First-principles data

AlTaZrC [#156] by MACE-MPA-0 (machine-learned potential) -> G_VRH 91.11 GPa, E_VRH 227.8 GPa, maximum zone-centre phonon frequency ω_max of the modelled cell 546.4 cm-1, energy relative to the P-3m1 ordering -11.68 meV atom⁻¹, Voigt-Reuss-Hill Poisson ratio ν_VRH 0.250, longitudinal wave speed cL in a polycrystal 5.756 km s⁻¹
AgNaCl2 [#164], -0.75% (0001) biaxial strain by GGA-PBE -> average electron effective mass 0.40 m0
CuCoNb [#74] by r²SCAN -> length of lattice vector a 4.768 Å, unit-cell edge length b 4.797 Å, c-axis lattice parameter 6.995 Å, density 8.942 g/cm³, average nearest-neighbor distance 2.528 Å, shortest center-to-vertex distance in the Nb coordination polyhedron 2.803 Å
InGa2AlSb4 [P1], P1 order with 67% unlike pairs by r²SCAN (remark: doubtful: the gap is so narrow that the bands may be inverted) -> harmonic average of the effective mass of holes over crystal directions 0.067 m0
ordered Hg0.5Zn0.5S [#186], uniaxial strain ε = +1.6% along [11-20] by HSE06@PBE -> calculated energy band gap 1.34 eV
Os2RbS6 [#227] by GGA-PBE -> volume 24.5 A^3/atom
MnCoNi2 [Pmmm] by PET-OMat-S (machine-learned potential) -> bulk modulus 155 GPa
HfZr3S8 [P1] by HSE06@PBE -> calculated energy band gap 1.74 eV
PbSi5Ge6 [#156], uniaxial strain ε = +3% along [0001] by SCAN -> density of states within about 0.4 eV of the Fermi energy 0.131 states/eV per atom
TaNbV2O10 [Pm], +2.4% biaxial strain in the (100) plane by r²SCAN (remark: without LO-TO splitting) -> highest phonon wavenumber at q = 0 (without LO–TO splitting) 953 cm-1
AlPS4 [#23], +2.4% (001) biaxial strain by MACE-MPA-0+D3(BJ) (machine-learned potential) (remark: doubtful: it relaxed to a cell whose proportions differ from the given one's by over 8%; without LO-TO splitting) -> highest phonon wavenumber at q = 0 (without LO–TO splitting) 562 cm-1
CdPbSeTe [#160] by r²SCAN -> average electron effective mass 0.18 m0